r²SCAN+SOC predicts that a neutral Y-on-La antisite in MgLa2YO in P4/mmm (30-atom cell, from the pure elements) has a formation enthalpy of 0.03 eV.
MACE-MPA-0 (machine-learned potential) predicts that HfTa2Zr3GaBi2 in Amm2, orthorhombic has a bulk modulus B0 of 108 GPa.
HISS gives Ca2Pd3AuSi4 in P-4m2, tetragonal a density of states within about 0.4 eV of the Fermi energy of 0.360 states/eV per atom.
r²SCAN gives the (10-10) MgScPd4Ga2 surface in R-3m, rhombohedral (3.8 Å thick layer) an average nearest-neighbor distance of 2.537 Å, a vertical distance between the film's topmost and bottommost nuclei of 3.150 Å and a shortest interatomic distance of 2.443 Å.
LDA gives Ba2FeNbO6 in Fm-3m (remark: not the ground state) a calculated VBM–CBM gap of 0.00 eV.
HSE gives Ni7Ge2Si in I4/mmm a calculated VBM–CBM gap of 0.00 eV.
optB88-vdW gives the (001) surface of CaIrGa4 in Pmma (6.9 Å film) a density of states within about 0.2 eV of the Fermi energy of 0.789 states/eV per atom.
PET-MAD-S 1.6 (machine-learned potential) predicts that PdAu4Ag4 in I4/mmm, tetragonal has a V/N of 17.3 Å³ per atom.